crystal	space group	case	method	remark	result
Cs2AgCuBr6	I4/mmm	-	r2SCAN	doubtful: the gap is so narrow that the bands may be crossed or inverted	calculated direct band gap 0.205 eV
(010) α-Rb2Te surface	-	d_slab = 11.0 Å	BEEF-vdW	doubtful: it includes the strain energy of another functional's geometry	surface energy per unit area 0.25 J/m²
In2TeS	R3m	sheet, 1 layer	rVV10	-	calculated direct band gap 0.718 eV
Nb3In	P4/mmm, #123	Nb_In^0, niobium-rich, 32 atoms/cell	SOGGA	doubtful: it includes the strain energy of another functional's geometry	energy of formation 0.51 eV
SrPbPt2F12	R-3m	-	HSE06	-	atomic volume 13.8 Å^3/atom
(100) CaMnFeSi2 surface	I-4m2, #119	d_slab = 5.8 Å	PBEsol	-	WF 3.92 eV
NiAs-type AlAs	P63/mmc, #194	-	TASK	-	near-Fermi-level density of states (DOS, window half-width ≈ 0.4 eV) 0.098 states/eV per atom
(10-10) D019 Ni3Al surface	-	d_slab = 8.7 Å	mTASK	-	near-Fermi-level density of states (DOS, window half-width ≈ 0.2 eV) 0.660 states/eV per atom; spin polarization P close to the Fermi level -33.96 %; largest on-site spin moment 0.735 Bohr magnetons
BaCoF6	R-3m	(11-20) surface, 10.9 Å film	PBEsol	doubtful	surface energy per unit area 0.22 J/m²
Cs3RbSe12	P1, #1	-	MS-B86bl	doubtful: it includes the strain energy of another functional's geometry	E_form -0.55 eV per atom
TiNbZnSn	Pmmm, #47	Sb_Sn, 1 of 8 replaced	HSE06	doubtful: it includes the strain energy of another functional's geometry	substitution energy E_sub -0.03 eV
(010) Ga5NPAs3 surface	Cm, #8	d_slab = 5.7 Å	PET-OMat-S+D3(BJ) (machine-learned potential)	-	surface energy per unit area 0.86 J/m²
Sr2MgPt4Ga3	P-4m2, #115	Pt_Ga^0 (8-fold site), 40 atoms/cell	rMS-RPBEl	-	near-Fermi-level density of states (DOS, window half-width ≈ 0.4 eV) 0.439 states/eV per atom
NaLi2AsO4	Pmn21, #31	Cl_O (site 2 of 3), 1 of 16 replaced	MACE-MPA-0 (machine-learned potential)	-	substitution energy E_sub 2.40 eV
(001) CoPSe surface	P213, #198	d_slab = 11.0 Å	r2SCAN+rVV10	-	CBM depth below vacuum 4.92 eV
LaCr4Al8	C2/m	Si substituting for Al (14-fold site), 1 in 16	LDA	-	near-Fermi-level density of states (DOS, window half-width ≈ 0.4 eV) 0.827 states/eV per atom; spin polarization P close to the Fermi level -2.76 %; total spin moment per cell 2.213 Bohr magnetons; largest on-site spin moment 0.484 Bohr magnetons
Ti2Pd2InSb	Fdd2, #43	Ge_In, 1 of 4 replaced	r2SCAN	-	lattice constant a 8.676 angstrom; lattice parameter b 8.679 angstrom; unit-cell parameter c 12.33 angstrom; average distance from the impurity site to the 10 nearest atoms 2.856 angstrom; ΔV_atom/V_atom -1.382 %
In4Ga2As5Sb	P2, #3	Zn_In, 1 of 8 replaced	PET-MAD-S 1.6+D3(BJ) (machine-learned potential)	-	substitution energy E_sub 0.35 eV
KAcCl4	P4/mmm, #123	-	HISS	-	elastic stiffness c13 12.88 GPa; elastic stiffness c33 37.16 GPa; elastic stiffness c44 8.98 GPa; Poisson's ratio (Voigt–Reuss–Hill average) 0.288
Bi2Sb2Se3Te3	P2/m, #10	two-dimensional crystal, 1 monolayer	r2SCAN+D3(BJ)	-	ionization potential (IP) 5.51 eV
VMo	Fd-3m	-	LDA	-	near-Fermi-level density of states (DOS, window half-width ≈ 0.2 eV) 0.807 states/eV per atom; Fermi velocity averaged over the Fermi surface 5.558 10⁵ m/s
Si4Ge3Sn	C2	C substituting for Sn, 1 in 6	r2SCAN+SOC	-	substitution energy E_sub 0.56 eV
(010) Hf4CN surface	Cmmm, #65	d_slab = 15.1 Å	MACE-MPA-0 (machine-learned potential)	-	surface energy per unit area 1.96 J/m²
(110) TiNbRu2 surface	P4/mmm, #123	d_slab = 6.5 Å	HSE06	-	calculated band gap E_g 0.00 eV
In2AlTe4	I-42m, #121	Bi_In, 1 of 8 replaced	AM05	-	near-Fermi-level density of states (DOS, window half-width ≈ 0.4 eV) 0.240 states/eV per atom
(100) Nb4N5 surface	I4/m, #87	d_slab = 3.4 Å	r2SCAN	-	surface energy per unit area 1.87 J/m²
Cu5Si2S7	P1, #1	Ga_Si, 1 of 4 replaced	HSE06	-	substitution energy E_sub 0.59 eV
Ta2Zn3Al3	Pmmm, #47	Ag_Zn (next to 4 Al, 4 Ta and 4 Zn), 1 of 12 replaced	rev-vdW-DF2	-	near-Fermi-level density of states (DOS, window half-width ≈ 0.4 eV) 0.315 states/eV per atom
NbSi2	P3112, #151	Nb_Si^0, 27 atoms/cell	r2SCAN	-	near-Fermi-level density of states (DOS, window half-width ≈ 0.4 eV) 0.332 states/eV per atom
Ti3AuH3	Pm-3n	neutral Au vacancy, 28-atom cell, from the pure elements	PET-MAD-S 1.6 (machine-learned potential)	-	energy of formation 3.04 eV
Fe6Co6NiPt	Amm2, #38	-	r2SCAN	-	E_form -0.06 eV per atom
Nb2MoWPt2Al10	Fmm2, #42	-	PET-OMat-S (machine-learned potential)	-	compression modulus 146 GPa